At the r2SCAN level, SrPdAuIn2 (space group P4/nmm) shows an energy width ΔE of the hyperbolic window of 0.00 eV and a mean imaginary part of the interband dielectric function from 800 to 2500 nm of 41. At the r2SCAN level, LaZrCo (space group P4/nmm) shows a G of 27.5 GPa, a Young's modulus of 74.4 GPa, a Poisson ratio of 0.35, a density of 7.20 g cm⁻³, a bulk modulus of 82.7 GPa and a Ranganathan–Ostoja-Starzewski anisotropy index of 0.41. According to r2SCAN, La6Zn2Ga (space group Fmmm) has a ⟨q_Bader⟩(La) of 0.68 e, a ⟨q_Bader⟩(Zn) of -1.28 e and a ⟨q_Bader⟩(Ga) of -1.54 e. At the r2SCAN level, SrPdGe2 (space group Cmcm) shows a reflectivity (450 nm) of 39 %, a reflectivity (550 nm) of 44 %, a reflectivity (633 nm) of 48 % and a reflectivity (650 nm) of 49 %. According to r2SCAN, Hf3Ag4 (space group I4/mmm) has an elastic stiffness C11 of 168 GPa, an elastic stiffness C12 of 121 GPa, an elastic stiffness C13 of 103 GPa, an elastic stiffness C33 of 179 GPa, an elastic stiffness C44 of 72.6 GPa and an elastic stiffness C66 of 103 GPa. According to r2SCAN+rVV10, K2SrMgBi2 (space group Pmc21) has a Mg–Bi nearest-neighbor distance of 2.99 Å, a Sr–Bi nearest-neighbor distance of 3.39 Å and a K–Bi nearest-neighbor distance of 3.43 Å. According to r2SCAN+U+rVV10, RbBiCoCl6 (space group C2) has an E_f of -1.36 eV/atom. According to r2SCAN+rVV10, Ba2MgCl6 (space group P21/c) has an electron DOS mass m_de of 2.3 m₀, an effective density of states for electrons at T = 300 K of 8.6e+19 cm^-3, an energy difference between the first and second conduction bands of 0.00 eV, a hole effective mass of 3.0 m₀, a DOS effective mass m*_DOS (holes) of 3.5 m₀ and a VB effective density of states at 300 K of 1.6e+20 cm^-3. At the r2SCAN level, La2RuGe (space group P21/m) shows a Ru–Ge nearest-neighbor distance of 2.60 Å and a La–Ru nearest-neighbor distance of 2.87 Å. According to r2SCAN, EuAu2Ge2 (space group I4/mmm) has a largest local spin moment inside an integration sphere of 6.83 μB. According to r2SCAN, LaYMn2Si4 (space group Pm) has an elastic stiffness C44 of 80.8 GPa, an elastic stiffness C55 of 52.2 GPa, an elastic stiffness C66 of 71.8 GPa, an elastic stiffness C15 of -9.9 GPa, an elastic stiffness C25 of 10.1 GPa and an elastic stiffness C35 of -11.0 GPa. At the r2SCAN+U+rVV10 level, VHI4 (space group C2/c) shows a V local moment of 2.03 μB. According to r2SCAN, ScAu (space group Pnma) has a mean Bader atomic volume of scandium of 11.4 Å^3 and a mean Bader atomic volume of gold of 28.7 Å^3. At the r2SCAN level, LaYO2(O2) (space group Cm) shows a principal component of the electric field gradient at the lanthanum site of 4.36 ×10²¹ V/m², an asymmetry parameter η of the La EFG tensor of 0.51, a size of the La NMR quadrupolar coupling C_Q of 21.7 MHz, a highest NQR transition frequency for La of 4.53 MHz, a principal component of the electric field gradient at the yttrium site of 2.68 ×10²¹ V/m² and an asymmetry parameter η of the Y EFG tensor of 0.05. At the r2SCAN+rVV10 level, K3CeNp2Se6 (space group C2/m) shows a J_s of 0.29 T. According to r2SCAN, Ni2CuGa2 (space group P4/mbm) has a free-carrier plasma frequency of 5.33 eV, a root-mean-square Fermi velocity of 5.74 ×10⁵ m/s, a product of electrical resistivity ρ and carrier mean free path λ of 11.2 ×10⁻¹⁶ Ω m², a minimum plasma frequency of 4.94 eV, a max. plasma freq. of 6.03 eV and a ρλ along the most favorable axis of 7.07 ×10⁻¹⁶ Ω m².